DFT results

rVV10 predicts that a neutral Sb vacancy (site 1 of 2) in BiSb2GaTe6 (space group P1) (30-atom cell, from the pure elements) has an energy of formation of 1.25 eV.
AM05 gives AlNi9Hf2 (space group P4/mmm, #123) a density of states within about 0.4 eV of the Fermi energy of 0.741 states/eV per atom.
DFT (PBEsol) predicts that ZnBeGe2As4 (space group I-4, #82) has a computed maximum gap around the Fermi energy of 0.542 eV and a computed energy gap between occupied and unoccupied states of 0.542 eV.
DFT-LDA predicts that In_Ge in Be2Ge2PAs3 (space group C2, #5) (25% In doping) has a computed maximum gap around the Fermi energy of 0.270 eV and a computed energy gap between occupied and unoccupied states of 0.000 eV.
SevenNet-l3i5 (machine-learned potential) predicts that Au4LaBa (space group I-4m2, #119) has a formation energy per atom of -0.70 eV atom⁻¹.
DFT (PBEsol) gives Zn3Hg2S5 (space group Cm, #8) a mean atomic volume of 21.6 Å³ per atom.
DFT (PBEsol) gives neutral Ti_La in TiLaSb2 (space group P4/nmm, #129) (vs. pure elements, 32 atoms/cell) an energy of formation of 2.88 eV.
HSE06 hybrid DFT gives Sr4Ba5 (space group I4/mmm, #139) a density of states within about 0.2 eV of the Fermi energy of 1.126 states/eV per atom.